1. HoCsSe<sub>2</sub> (space group R-3m): r²SCAN+SOC net magnetization 0.99 μB/atom
2. C2Cl4N3P (space group Cmcm): HSE06+D3(BJ) theoretical band gap 4.85 eV
3. ZrTaNb<sub>6</sub> (space group Amm2), +1.2% shear, axes [001] and [010]: AM05 average DOS within approximately ±0.2 eV of the Fermi level 1.530 states/eV per atom
4. La<sub>6</sub>CuAuAl<sub>6</sub>Si<sub>4</sub> (space group P-62m): PET-MAD-S 1.6 (machine-learned potential) V/N 22.5 Å³/atom